Calculated properties

DFT-PBEsol gives monoclinic (P21/c) Hf0.5Zr0.5O2 with Lu on 6.25% of the cation sites and compensating vacancies on 1.56% of the O sites (stress-free, one quasi-random Hf15Zr15Lu2O63 cell) (remark: not checked against measurements) a shortest edge length of the pseudo-cubic unit cell of 5.133 Å, a middle pseudocubic lattice parameter of 5.192 Å and a largest of the three pseudocubic cell lengths of 5.299 Å.

DFT-HSE06 gives Sc/Ta co-substituted Hf₀.₅Zr₀.₅O₂ (monoclinic, P21/c) with cation fractions of 3.12% and 3.12%, respectively (stress-free, one quasi-random Hf15Zr15ScTaO64 cell) (remark: not checked against measurements) a shortest edge length of the pseudo-cubic unit cell of 5.132 Å, a middle pseudocubic lattice parameter of 5.178 Å and a largest of the three pseudocubic cell lengths of 5.307 Å.

DFT (LDA) predicts that Pca2₁ HfO₂ (clamped to the polar phase's (011) plane at -2% biaxial strain, in its own lowest orientation) (remark: not checked against measurements) has a shortest edge length of the pseudo-cubic unit cell of 4.984 Å, a middle pseudocubic lattice parameter of 4.988 Å and a largest of the three pseudocubic cell lengths of 5.079 Å.

DFT (LDA) predicts that titanium-doped tetragonal-phase HfO₂ (P42/nmc), doping level 6.25% of cation sites (clamped to the polar phase's (111) plane at +2% biaxial strain, in its own lowest orientation, one quasi-random Hf30Ti2O64 cell) (remark: not checked against measurements; the tetragonal cell is distorted, and is tetragonal only on average) has a shortest edge length of the pseudo-cubic unit cell of 5.016 Å, a middle pseudocubic lattice parameter of 5.027 Å and a largest of the three pseudocubic cell lengths of 5.132 Å.

DFT-r2SCAN gives ZrO₂ (monoclinic, P21/c) (clamped to the polar phase's (001) plane at +2% biaxial strain, in its own lowest orientation) (remark: not checked against measurements) a shortest edge length of the pseudo-cubic unit cell of 5.167 Å, a middle pseudocubic lattice parameter of 5.173 Å and a largest of the three pseudocubic cell lengths of 5.392 Å.

DFT (LDA) predicts that tetragonal (P42/nmc) HfO2 with Si on 6.25% of the cation sites (clamped to the polar phase's (001) plane at -1% biaxial strain, in its own lowest orientation, one quasi-random Hf30Si2O64 cell) (remark: not checked against measurements; the tetragonal cell is distorted, and is tetragonal only on average) has a shortest edge length of the pseudo-cubic unit cell of 4.899 Å, a middle pseudocubic lattice parameter of 5.025 Å and a largest of the three pseudocubic cell lengths of 5.155 Å.

DFT-r2SCAN gives monoclinic (P21/c) ZrO2 with Mg on 3.12% of the cation sites and compensating vacancies on 1.56% of the O sites (clamped to the polar phase's (111) plane at -1% biaxial strain, in its own lowest orientation, one quasi-random Zr31MgO63 cell) (remark: not checked against measurements; the monoclinic phase is strongly distorted) a shortest edge length of the pseudo-cubic unit cell of 5.096 Å, a middle pseudocubic lattice parameter of 5.184 Å and a largest of the three pseudocubic cell lengths of 5.381 Å.

DFT-r2SCAN predicts that non-polar orthorhombic Hf₀.₅Zr₀.₅O₂ (space group Pbcn) doped with 37.5 cat.% Ti (stress-free, one quasi-random Ti12Hf10Zr10O64 cell) (remark: not checked against measurements) has a shortest edge length of the pseudo-cubic unit cell of 4.809 Å, a middle pseudocubic lattice parameter of 5.095 Å and a largest of the three pseudocubic cell lengths of 5.653 Å.

DFT-PBEsol gives tetragonal (P42/nmc) ZrO2 with Y on 12.5% of the cation sites and compensating vacancies on 3.12% of the O sites (clamped to the polar phase's (111) plane at 0% biaxial strain, in its own lowest orientation, one quasi-random Zr28Y4O62 cell) (remark: not checked against measurements; the tetragonal cell is distorted, and is tetragonal only on average) a shortest edge length of the pseudo-cubic unit cell of 5.133 Å, a middle pseudocubic lattice parameter of 5.138 Å and a largest of the three pseudocubic cell lengths of 5.139 Å.

DFT-PBEsol predicts that non-polar orthorhombic (Pbcn) Hf0.5Zr0.5O2 with Ti on 6.25% of the cation sites (stress-free, one quasi-random Hf15Zr15Ti2O64 cell) (remark: not checked against measurements) has a shortest edge length of the pseudo-cubic unit cell of 4.924 Å, a middle pseudocubic lattice parameter of 5.175 Å and a largest of the three pseudocubic cell lengths of 5.674 Å.

DFT-r2SCAN gives tetragonal ZrO₂:Sr,Ta (P42/nmc, 3.12% Sr and 6.25% Ta relative to all cations) (stress-free, one quasi-random Zr29Ta2SrO64 cell) (remark: not checked against measurements; the tetragonal cell is distorted, and is tetragonal only on average) a shortest edge length of the pseudo-cubic unit cell of 5.103 Å, a middle pseudocubic lattice parameter of 5.111 Å and a largest of the three pseudocubic cell lengths of 5.243 Å.

DFT-r2SCAN gives Gd/Sc co-doped Hf₀.₅Zr₀.₅O₂ (3.12/3.12 cat.%, antipolar o-phase, Pbca) with 1.56% of its O sites vacant for charge balance (stress-free, one quasi-random Hf15Zr15GdScO63 cell) (remark: not checked against measurements) a shortest edge length of the pseudo-cubic unit cell of 5.033 Å, a middle pseudocubic lattice parameter of 5.101 Å and a largest of the three pseudocubic cell lengths of 5.255 Å.

DFT-HSE06 predicts that tetragonal (P42/nmc) HfO2 with Ga on 18.8% of the cation sites and compensating vacancies on 4.69% of the O sites (stress-free, one quasi-random Hf26Ga6O61 cell) (remark: not checked against measurements; the tetragonal cell is distorted, and is tetragonal only on average) has a shortest edge length of the pseudo-cubic unit cell of 5.042 Å, a middle pseudocubic lattice parameter of 5.073 Å and a largest of the three pseudocubic cell lengths of 5.162 Å.

r²SCAN+rVV10 predicts that P42/nmc-phase ZrO₂ whose cation sites are 6.25% Y and whose O sites are 1.56% vacant, the vacancies compensating the dopant (clamped to the polar phase's (001) plane at -3% biaxial strain, in its own lowest orientation, one quasi-random Zr30Y2O63 cell) (remark: not checked against measurements) has a shortest edge length of the pseudo-cubic unit cell of 4.924 Å, a middle pseudocubic lattice parameter of 5.122 Å and a largest of the three pseudocubic cell lengths of 5.228 Å.

DFT (LDA) gives P21/c Hf₀.₅Zr₀.₅O₂ co-doped with 6.25% Gd and 3.12% Si on the cation sublattice, charge-compensated by vacancies on 1.56% of O sites (stress-free, one quasi-random Zr15Hf14Gd2SiO63 cell) (remark: not checked against measurements) a shortest edge length of the pseudo-cubic unit cell of 5.100 Å, a middle pseudocubic lattice parameter of 5.177 Å and a largest of the three pseudocubic cell lengths of 5.249 Å.

DFT-r2SCAN gives Ti-substituted HfO₂ (monoclinic, P21/c) with a Ti cation fraction of 9.38% (stress-free, one quasi-random Hf29Ti3O64 cell) (remark: not checked against measurements) a shortest edge length of the pseudo-cubic unit cell of 5.087 Å, a middle pseudocubic lattice parameter of 5.154 Å and a largest of the three pseudocubic cell lengths of 5.284 Å.